Compound & Functional & Remark & Specific resistance [fΩ m²] & Average electron reflection coefficient [%] & Conductance per area from the Landauer formula [×10¹⁵ S/m²] \\
\hline
Σ7 (321)[-111] symmetric tilt grain boundary in fluorite NiSi2 & PBEsol + Landauer transport & the same calculation in r2SCAN missed its lab check on pure metals' clean boundaries & 3.37 & 66.6 & 0.1978 \\